According to LDA, InAlAg₂SeS₃ [P1] (remark: doubtful: it includes the strain energy of another functional's geometry) has an excess enthalpy over a mechanical mixture of C2 Ag₂In₂SeS₃ and C2 Ag₂Al₂SeS₃ of 1.747 meV atom⁻¹.